DFT results

Within r2SCAN meta-GGA, the (10$\bar{1}$) surface plane of MnTiN$_2$ (P2/c) is found to have a vacuum work function of 3.40 eV.